Formula; System; Functional; Remark; Result
Si(SiH3)3-H + H2O2 reaction (aqueous Si-H oxidation, cluster model of Si); 4 more waters included explicitly, 1 mol dm⁻³ etchant, oxidation proceeds stepwise; ωB97M-V/SMD//B3LYP-D4; this method missed its lab check; "Gibbs energy barrier at 25 °C (largest rise from the reactants or any minimum reached first) 145.9 kJ/mol; log10 of the Eyring rate per bond in s⁻¹ (25 °C, 1 mol/L of etchant) -12.8; log10 of the second-order Eyring rate constant per bond in L mol⁻¹ s⁻¹ (25 °C, dilute limit) -12.8"
aqueous cleavage of the Si-Si bond of Si(OH)-Si at a corner of a ten-atom cage cut from silicon and capped with H, as on a (111) face (a cluster model of silicon) by F⁻ with NH4⁺; microsolvated by 3 additional H2O, c(preassociated etchant) = 1 mol/L, associative path; r2SCAN-D4/SMD//B3LYP-D4; this method missed its lab check; "Gibbs energy barrier at 25 °C (largest rise from the reactants or any minimum reached first) 64.9 kJ/mol; log10 of the Eyring rate per bond in s⁻¹ (25 °C, 1 mol/L of preassociated etchant) 1.4"
the aqueous cleavage of the Si-H bond of Si-H on the dimer of a nine-atom cage cut from Si(100) and capped with H (a cluster model of silicon) by F⁻; 3 further explicit waters, etchant at 1 mol/L, associative path; r2SCAN-D4/SMD//B3LYP-D4; this method missed its lab check; "Gibbs energy barrier at 25 °C (largest rise from the reactants or any minimum reached first) 116.6 kJ/mol; log10 of the Eyring rate per bond in s⁻¹ (25 °C, 1 mol/L of etchant) -7.6"
HF2⁻-induced Ge–Ge cleavage of Ge(OH)2F-GeH3 in water (cluster model for Ge); explicit solvation by 3 further H2O, 1 mol dm⁻³ etchant, associative mechanism as an alternative to the lowest route found; ωB97M-V/SMD//B3LYP-D4; "this method missed its lab check; the vibrations don't confirm a saddle; ωB97M-V's barriers for Ge and SiGe are far above those from measured etch rates"; Gibbs energy barrier at 25 °C (largest rise from the reactants or any minimum reached first) 141.4 kJ/mol
aqueous cleavage of the Si-O bond of the silicon oxynitride cluster model Si(NH2)2(OH)-OSiH3 by two HF; microsolvated by 3 additional H2O, c(preassociated etchant) = 1 mol/L, associative path; r2SCAN-D4/SMD//B3LYP-D4; "this method missed its lab check; probably overstates the barrier, as another protonated group would leave first"; "Gibbs energy barrier at 25 °C (largest rise from the reactants or any minimum reached first, even off the path) 83.6 kJ/mol; log10 of the Eyring rate per bond in s⁻¹ (25 °C, 1 mol/L of preassociated etchant) -1.8"
aqueous cleavage of the Si-Si bond of SiF2-Si on an edge of a ten-atom cage cut from silicon and capped with H, as on a (100) face (a cluster model of silicon) by acid hydrolysis with H3O⁺; microsolvated by 3 extra waters, 1 mol/L etchant, associative route; ωB97M-V/C-PCM//B3LYP-D4; "this method missed its lab check; rough, as its top isn't a saddle; probably too high, as the hydronium must stay beside the bond"; "Gibbs energy barrier at 25 °C (largest rise from the reactants or any minimum reached first) 164.9 kJ/mol; log10 of the Eyring rate per bond in s⁻¹ (25 °C, 1 mol/L of etchant) -16.1"
reaction of aqueous OH⁻ with Si(SiH3)3-Cl (a cluster model of Si after halogen etching) that breaks the Si-Cl bond; 1 M etchant, +3 explicit H2O, direct reaction, no adduct formed; r2SCAN-D4/SMD//B3LYP-D4; this method missed its lab check; "Gibbs energy barrier at 25 °C (largest rise from the reactants or any minimum reached first) 31.8 kJ/mol; log10 of the Eyring rate per bond in s⁻¹ (25 °C, 1 mol/L of etchant) 7.2"
the aqueous cleavage of the Si-O bond of Si(CH3)(OH)2-OSiH3 (a cluster model of a low-k organosilicate) by HF2⁻; 4 further explicit waters, etchant at 1 mol/L, associative path; ωB97M-V/C-PCM//B3LYP-D4; this method missed its lab check; "Gibbs energy barrier at 25 °C (largest rise from the reactants or any minimum reached first) 57.0 kJ/mol; log10 of the Eyring rate per bond in s⁻¹ (25 °C, 1 mol/L of etchant) 2.8"
aqueous-phase Si–H hydrolysis by H2O in the Si(SiH3)3-H cluster model of Si; 4 additional explicit water molecules, pure water, associative mechanism; ωB97M-V/SMD//B3LYP-D4; this method missed its lab check; "Gibbs energy barrier at 25 °C (largest rise from the reactants or any minimum reached first) 127.8 kJ/mol; log10 of the Eyring rate per bond in s⁻¹ (25 °C, in pure water) -9.6"
Si–Cl bond rupture by F⁻(aq) in the post-halogen-etch silicon model cluster Si(SiH3)3–Cl; microsolvated by 6 extra waters, 1 mol/L etchant, associative route; LC-ωPBE-D3(BJ)/SMD//B3LYP-D4; "this method missed its lab check; rough, as its top isn't a saddle"; "Gibbs energy barrier at 25 °C (largest rise from the reactants or any minimum reached first) 26.0 kJ/mol; log10 of the Eyring rate per bond in s⁻¹ (25 °C, 1 mol/L of etchant) 8.2"
the aqueous cleavage of the Si-C bond of Si(OSiH3)2(OH)-CH3 (a cluster model of a low-k organosilicate) by NH2O⁻; 3 further explicit waters, etchant at 1 mol/L, a second alternative to the lowest path found, associative path; PBE0-D3(BJ)/SMD//B3LYP-D4; this method missed its lab check; Gibbs energy barrier at 25 °C (largest rise from the reactants or any minimum reached first) 152.1 kJ/mol
aqueous cleavage of the Si-Sb bond of SiH2(OH)-SbH2 (a cluster model of antimony-doped silicon) by HF with H3O⁺; microsolvated by 3 additional H2O, c(preassociated etchant) = 1 mol/L, associative path; ωB97M-V/SMD//B3LYP-D4; this method missed its lab check; "Gibbs energy barrier at 25 °C (largest rise from the reactants or any minimum reached first) 71.2 kJ/mol; log10 of the Eyring rate per bond in s⁻¹ (25 °C, 1 mol/L of preassociated etchant) 0.3"
Ge-O bond breaking by H2O in the water-solvated Ge(OH)3-OGe(OH)3 cluster model of GeO2; 6 additional explicit water molecules, pure water, associative pathway, not the lowest one found; r2SCAN-D4/SMD//B3LYP-D4; this method missed its lab check; Gibbs energy barrier at 25 °C (largest rise from the reactants or any minimum reached first) 30.1 kJ/mol
aqueous Hf-O scission with HF2⁻ as the etching species (Hf(OH)3-OHf(OH)3 cluster for HfO2); pathway with the entering group first bound to the metal, at 1 M etchant with 6 more explicit waters; ωB97M-V/C-PCM//B3LYP-D4; "this method missed its lab check; the metal has fewer neighbors than in many solids, so may react far more easily than its film; the metal may hold too few waters; ωB97M-V's barriers on metals are below measured ones; forms with a further bridge, which can be much lower, were left out"; "Gibbs energy barrier at 25 °C (largest rise from the reactants or any minimum reached first) 58.8 kJ/mol; log10 of the Eyring rate per bond in s⁻¹ (25 °C, 1 mol/L of etchant) 2.5"
the aqueous cleavage of the Si-O bond of SiF2-O in the ring SiF2O(SiH2O) (a cluster model of strained SiO2) by H3PO4; 3 further explicit waters, etchant at 1 mol/L, associative path; r2SCAN-D4/SMD//B3LYP-D4; this method missed its lab check; "Gibbs energy barrier at 25 °C (largest rise from the reactants or any minimum reached first) 47.7 kJ/mol; log10 of the Eyring rate per bond in s⁻¹ (25 °C, 1 mol/L of etchant) 4.4"
Zn-S bond breaking by H3PO4(aq) in ZnS modeled as a Zn(OH)(H2O)2-SH cluster; 3 further explicit waters, etchant at 1 mol/L, a second alternative to the lowest path found, a path on which the metal first binds the new group; ωB97M-V/SMD//B3LYP-D4; "this method missed its lab check; the metal has fewer neighbors than in many solids, so may react far more easily than its film; the metal may hold too few waters; ωB97M-V's barriers on metals are below measured ones"; Gibbs energy barrier at 25 °C (largest rise from the reactants or any minimum reached first) 68.4 kJ/mol